tetragonal Re₃Ni₄ [I4/mmm, tetragonal], (001) surface, spin polarisation off by DFT (r2SCAN) => γ_surf 2.5 J m-2
tetragonal Nb₅Ge₃ [I4/mcm, tetragonal], (411) surface by DFT (r2SCAN) => γ_surf 2.1 J m-2
tetragonal TaMn₂Pd₉ [I4/mmm, tetragonal], (116) surface by DFT (r2SCAN) => γ_surf 1.6 J m-2
monoclinic Nb6C5 [C2/m], (10-1) surface by DFT (r2SCAN) => γ_surf 2.0 J m-2
orthorhombic Ti₃GaC [Cmcm, orthorhombic], (001) surface by DFT (r2SCAN) => γ_surf 2.3 J m-2
tetragonal Nb₈Tc [I4/mmm, tetragonal], (631) surface by DFT (r2SCAN) => γ_surf 2.6 J m-2
monoclinic ordered ZnSnSb₁.₅P₀.₅ [C2, monoclinic], (31-1) surface by DFT (r2SCAN) => γ_surf 0.5 J m-2
orthorhombic BiMg₂InN₄ [Pmn2₁, orthorhombic], (210) surface by DFT (r2SCAN) => γ_surf 1.5 J m-2
rhombohedral RbYO₂ [R-3m, rhombohedral], (10-14) surface by DFT (r2SCAN) => γ_surf 0.6 J m-2
orthorhombic Mn₅Co₆Al [Cmmm, orthorhombic], (010) surface by DFT (r2SCAN) => γ_surf 2.4 J m-2
cubic Ni₃Si [Pm-3m, cubic], (211) surface, spin polarisation off by DFT (r2SCAN) => γ_surf 2.5 J m-2
MgMnFe [Amm2], (001) surface by DFT (r2SCAN) => γ_surf 1.3 J m-2
monoclinic SrLaMgSbO₆ [Pc, monoclinic], (11-1) surface by DFT (r2SCAN) (remark: may be polar) => γ_surf 1.5 J m-2
Cu2MgGeTe4 [I-42m], (001) surface by r2SCAN+rVV10 (remark: may be polar) => γ_surf 0.9 J m-2
CaBe2Ge2-type PrNi₂As₂, (111) surface, spin polarisation off by DFT (r2SCAN) => γ_surf 1.1 J m-2
CsCl-type YMg, (100) surface by DFT (r2SCAN) => γ_surf 1.0 J m-2
rhombohedral Fe₄Co₃ [R-3m, rhombohedral], (11-20) surface by DFT (r2SCAN) => γ_surf 2.6 J m-2
HfTaAlC [P-6m2], (10-11) surface by DFT (r2SCAN) => γ_surf 2.3 J m-2
Li3MgZn [Cmcm], (010) surface by DFT (r2SCAN) => γ_surf 0.6 J m-2
CsCl-type FeRh, (210) surface by DFT (r2SCAN) => γ_surf 2.4 J m-2
monoclinic LiSc₄Se₅S [C2/m, monoclinic], (101) surface by DFT (r2SCAN) => γ_surf 0.5 J m-2
orthorhombic SrNi₂Si [Pmmn, orthorhombic], (001) surface, spin polarisation off by r2SCAN+rVV10 => γ_surf 0.9 J m-2
InGaBi2 [I-42d], (001) surface by DFT-PBEsol => γ_surf 0.4 J m-2
monoclinic Sc₄ZrO [C2/c, monoclinic], (301) surface by DFT (r2SCAN) => γ_surf 1.4 J m-2